Formula	Case	Theory	Remark	Result
H-covered Ru(0001) (θ = 1 ML, fcc sites)	C atom (bonded to 2 H, C and Si) of intact adsorbed (3-aminopropyl)triethoxysilane, coverage 0.63 per nm²	r2SCAN+rVV10	at best metastable, as a reacted form is lower	min. C-H bond distance 1.09 angstrom; longest C–H bond length 1.10 angstrom; C–C bond length 1.55 angstrom; bonded C–Si distance 1.86 angstrom; z coordinate relative to the highest non-hydrogen atom of the slab without adsorbate 4.6 angstrom
p(2×2) asymmetric-dimer reconstruction of clean Ge(100)	C atom (in C6H18HfN3; bonded to 3 H and N; C-N 1.45 Å; one of 2 alike) of the adsorbed product of the step Hf(NMe2)3* → Hf(NMe2)2* + NMe2* (earlier: Hf(NMe2)4 dissociates at its bond to NMe2), coverage 0.78 per nm²	r2SCAN+rVV10	the product may have lower forms	min. C-H bond distance 1.09 angstrom; longest C–H bond length 1.10 angstrom; z coordinate relative to the highest non-hydrogen atom of the slab without adsorbate 2.1 angstrom